First-principles data

* K1 O8 Ti4 in #87: DFT-PBE density 3.82 g/cm³, energy above competing phases 11 meV/atom, cohesive energy 6.53 eV/atom, states at Fermi level 0.46 per eV per atom
* Pt3 Sb4 Zr3 in #220: DFT-PBE density 10.48 g/cm³, energy above competing phases -46 meV/atom, cohesive energy 5.40 eV/atom
* silver bismuth sulfide in #227: DFT-r2SCAN density 7.07 g/cm³, energy above competing phases 10 meV/atom, cohesive energy 3.07 eV/atom [experiment: AgBiS2 (matildite, P-3m1): density 6.9 g/cm³ (measured density)]
* Ag2 Gd1 Pd5 in #71: DFT-r2SCAN density 11.22 g/cm³, energy above competing phases 58 meV/atom, cohesive energy 4.19 eV/atom, states at Fermi level 0.32 per eV per atom
* Cs2 Mg1 S4 Si1 in #5: DFT-PBE density 2.79 g/cm³, energy above competing phases -6 meV/atom, cohesive energy 3.71 eV/atom
* As2 Ca1 K3 Na1 in #115: DFT-r2SCAN density 2.68 g/cm³, energy above competing phases 233 meV/atom, cohesive energy 2.14 eV/atom
* Bi1 Ca1 Cs1 in #194: r2SCAN+rVV10 density 4.55 g/cm³, energy above competing phases 228 meV/atom, cohesive energy 2.54 eV/atom
* Al1 Fe2 O6 Ti1 in #1: r2SCAN+U density 4.73 g/cm³, energy above competing phases 41 meV/atom
* Ag1 Ca2 Mg1 in #225: DFT-r2SCAN density 3.17 g/cm³, energy above competing phases 96 meV/atom, cohesive energy 2.31 eV/atom, states at Fermi level 0.79 per eV per atom
* F2 K1 Lu1 O1 in #123: DFT-PBE density 5.31 g/cm³, cohesive energy 5.31 eV/atom
* Bi1 Cl1 F6 Rb1 in #6: DFT-r2SCAN density 3.31 g/cm³, energy above competing phases 40 meV/atom, cohesive energy 3.17 eV/atom
* F6 Lu1 Tm1 in #174: DFT-r2SCAN density 7.54 g/cm³, energy above competing phases 13 meV/atom
* Ca5 Cd2 Pt1 in #69: DFT-r2SCAN density 4.30 g/cm³, energy above competing phases 26 meV/atom, cohesive energy 2.77 eV/atom, states at Fermi level 0.69 per eV per atom
* Gd2CO in R-3m: DFT-r2SCAN density 8.89 g/cm³, cohesive energy 6.43 eV/atom, states at Fermi level 0.07 per eV per atom
* Gd1 Re2 in #194: DFT-r2SCAN density 15.63 g/cm³, energy above competing phases -110 meV/atom, cohesive energy 6.49 eV/atom, states at Fermi level 0.78 per eV per atom
* KTlSe2 in I4/mcm: r2SCAN+rVV10 density 5.85 g/cm³, energy above competing phases -48 meV/atom, cohesive energy 2.98 eV/atom